Calculated properties

Crystal & Case & Functional & Remark & Energy of molecular adsorption, with negative values meaning bound [eV] \\
\hline
amorphous Si$_3$N$_4$, surface groups: 4.3 NH$_2$/nm² + 4.3 NH/nm² & tricarbonyl(1,3-cyclohexadiene)ruthenium adsorbed on a full inhibitor layer of acetic acid (bound by AcOH + NH2* → C2H3O2* + NH3; 4.3 per nm²), 1.16 nm² cell & r2SCAN+rVV10 & not checked against measurements; one patch of a glass that a learned potential made; the slab has a lower form & -0.77 \\